Calculated properties

Compound; Space group; Functional; Energy of formation [eV/atom]
SrVO2(SeO3)F; Pbca; r2SCAN meta-GGA; -2.40
hexagonal PuSe₂Tl; P6₃/mmc; r2SCAN+rVV10; -1.39